Computed values

single F-for-O substitution in a low-density model of amorphous InGaZnO4 at 4.75 g/cm³ by HSE06 (relaxed in HSE06) (remark: a learned potential made the glass; not checked against measurements; the sites that gave a value needn't be typical) → standard deviation over sites of the reaction energy for filling the O vacancy from ½F2 (charge +2 when empty, +1 when filled, Fermi level at the CBM) 0.47 eV